Simulation summary

| Formula | Case | Functional | Remark | Total-energy change from separated reactants to separated products [eV] |
|---|---|---|---|---|
| near-interface Ga dangling bond backed by three As, HfO2 on GaAs(110) | 1.0 Å into the GaAs from interface 2, the lower (110) face of GaAs against HfO2, total charge 0, reaction: Ga• + H2 → Ga-H + H | LC-ωPBE | one path at one site in one model; not checked against measurements | 1.21 |
| a Ga dangling bond (backed by three N) near the interface of HfO2 on GaN(0001) | 0.7 Å into the GaN from interface 1, the Ga face, (0001), of GaN against HfO2, total charge 0, reaction: Ga• + H2 → Ga-H + H | RPBE | one path at one site in one model; not checked against measurements | 1.33 |
| Si dangling bond backed by two Si and one Ge near the SiO2/Si0.75Ge0.25(110) interface, with the Si0.75Ge0.25 strained to Si | 0.8 Å into the Si0.75Ge0.25 from interface 2, total charge 0, reaction: Si• + H2 → Si-H + H | hybrid DFT (HSE06) | one path at one site in one model; this method missed its lab check | 1.22 |
| threefold-coordinated Si with two O and one Ge neighbours near the SiO2/Ge(001) interface | 1.1 Å into the amorphous SiO2 from interface 2, total charge 0, reaction: Si• + H2 → Si-H + H | LC-ωPBE | one path at one site in one model; the dangling bond's spin starts on another atom; the bonds that change differ from those named; the same calculation in HSE06 missed its lab check | 0.63 |